MoOsBe (Pnma) | DFT (r2SCAN) | compression modulus 283 GPa
RbNbO(AsO4)Cl (P4/nmm) | r2SCAN+rVV10 | heat of formation -2.16 eV per atom